DFT results

GeS [Pnma, no. 62], with the lattice vectors of GeSe by HSE06 → calculated band gap Eg 2.12 eV [measured: unstrained GeS (B16, Pnma): band gap 1.77 eV]
Al4C2Sn [R3m] by rev-vdW-DF2 → electronic DOS in a window of about ±0.2 eV centered on the Fermi energy 0.227 states/eV per atom
Hg4SeS3 [P-43m, no. 215] by PET-OMat-S (machine-learned potential) → longitudinal wave speed cL in a polycrystal 3.121 km/s, transverse wave speed cT in a polycrystalline solid 1.550 km/s, Debye temperature (elastic) 170.7 K
Pt3Ni3Pb2 [P-4m2, no. 115] by PET-OMat-S (machine-learned potential) (remark: without LO-TO splitting) → highest-frequency Γ mode without LO–TO splitting 177 1/cm
Ga2AlP3 [I-4m2, no. 119], at a pressure of 2 GPa by PBE (remark: without LO-TO splitting) → highest-frequency Γ mode without LO–TO splitting 446 1/cm
Ga2O2Se [I4/mmm, no. 139] by PBEsol → calculated band gap Eg 0.00 eV
anatase TiO2 [I41/amd, no. 141], ε_biax = -2% in the (001) plane by GFN1-xTB (tight binding) → energy relative to the unstrained structure 5.577 meV/atom, mean in-plane stress (negative in compression) -4.365 GPa
HfCoNiSi2 [Cmme, no. 67] by PBE (remark: doubtful: it includes the strain energy of another functional's geometry) → energy per atom referenced to the Cccm atomic arrangement -1.625 meV/atom
In5GaSe6, 2D sheet, +1.5% equibiaxial in-plane strain by r2SCAN → average distance from each atom to its closest neighbor 2.615 Å, vertical height h between the lowest and highest atoms 5.345 Å, shortest center-to-vertex distance in the Se coordination polyhedron 2.479 Å, largest Se–ligand distance in the first coordination shell 2.688 Å
PbZrO3 [Amm2, no. 38] by HSE06@PBE → calculated band gap Eg 3.65 eV
SiSn [Imm2, no. 44] by r2SCAN → volume 28.6 Å³ per atom
As2Se3 [C2/m, no. 12], uniaxially strained by +1% along [001] by CHGNet 0.3.0+D3(BJ) (machine-learned potential) (remark: doubtful: it relaxed to a cell whose proportions differ from the given one's by over 8%) → energy relative to the unstrained structure 0.089 meV/atom, σ (uniaxial, tension positive) 0.077 GPa